{"formula": "CuPt-ordered AsGa2Sb", "sg": "#160", "case": "Pm chemical order, 50% hetero-pairs", "xc": "DFT-LDA", "remark": "doubtful: it includes the strain energy of another functional's geometry", "energy relative to the ordered R3m structure [meV/atom]": -0.004}
{"formula": "rhombohedral In3N7Sc4", "sg": "#166", "case": "R-3m chemical order, 14% hetero-pairs", "xc": "r²SCAN", "remark": "doubtful: it includes the strain energy of another functional's geometry", "energy relative to the ordered R3m structure [meV/atom]": -7.014}
{"formula": "orthorhombic SSeZn2", "sg": "#46", "xc": "GGA-PBE", "energy relative to the ordered R3m structure [meV/atom]": -1.257}
{"formula": "orthorhombic AsIn2P", "sg": "#46", "xc": "LAK", "remark": "doubtful: it includes the strain energy of another functional's geometry", "energy relative to the ordered R3m structure [meV/atom]": -0.404}
{"formula": "GaAl3As3Sb", "sg": "Imm2", "xc": "GGA-PBE", "remark": "doubtful: it includes the strain energy of another functional's geometry", "energy relative to the ordered R3m structure [meV/atom]": 2.419}
{"formula": "orthorhombic Al2NP", "sg": "#46", "xc": "GGA-PBE", "remark": "doubtful: it includes the strain energy of another functional's geometry", "energy relative to the ordered R3m structure [meV/atom]": -26.59}
{"formula": "rhombohedral In2N4ScY", "sg": "#166", "case": "R-3m chemical order, 0% hetero-pairs", "xc": "PET-MAD-S 1.6 (machine-learned potential)", "energy relative to the ordered R3m structure [meV/atom]": 2.842}
{"formula": "tetragonal aluminum monoxycarbide (Al2CO)", "sg": "#115", "xc": "BLYP", "remark": "doubtful: it includes the strain energy of another functional's geometry", "energy relative to the ordered R3m structure [meV/atom]": -162.6}